DFT results

We ran HSE06 ΔSCF on r²SCAN+rVV10 geometries on a C atom (in CH3; bonded to 3 H, and to Si of the surface) of the adsorbed product of the step AlMe2(OiPr) → AlMe(OiPr)* + Me* on pristine β-Si$_{3}$N$_{4}$(0001) (adsorbed at an areal density of 0.67/nm²) (remark: not checked against measurements; the surface is metastable, as it has a lower form; the product may have lower forms) and found that its C 1s photoelectron binding-energy shift ΔE$_{b}$, taking C bonded to 3 H and Al in gaseous Me2Al(O-i-Pr) as zero is -0.64 eV. We ran DFT (r2SCAN) on an O atom (bonded to 2 Ga and 1 Zn; 2.37 Å from the defect) at interstitial H (charge -1; as H on metal; nearest metals Zn at 1.7 Å, Ga at 1.7 Å, Zn at 2.5 Å, Ga at 2.9 Å and Ga at 3.1 Å) in gallium zinc oxide (amorphous, 5 Ga per 1 Zn) (remark: not checked against measurements; a learned potential made the glass; usually not the lowest form at this charge; without the cell's charged background, about 0.2 eV higher per unit of positive charge; with the core hole its sign may differ) and found that its initial-state contribution to the O 1s binding energy shift from the average over O atoms in the defect-free film is -0.49 eV and its O 1s binding energy shift in the initial-state approximation, relative to the same atom without the defect is -0.43 eV. We ran RPBE on Pd_6 cluster on TiN(111) with O at 100% of the next-layer N sites (without surface reaction) (remark: the same calculation in r2SCAN+rVV10 missed its lab check; the program warned about an electronic state; an idealized termination) and found that its E(heaped or upright) − E(flat-lying) is -1.91 eV. We ran PBEsol + Landauer transport on O at the Σ11 (113)[1-10] symmetric tilt grain boundary in fcc Al (interstitial, 7.56 solute atoms per nm²) (remark: the same calculation in r2SCAN missed its lab check on pure metals' clean boundaries; may not be converged) and found that its solute-induced increase in specific grain boundary resistance is 0.415 fΩ m², its RA is 0.705 fΩ m², its mean reflection coefficient for electrons is 51.6 % and its ballistic Landauer conductance per unit area is 0.7324 ×10¹⁵ S/m².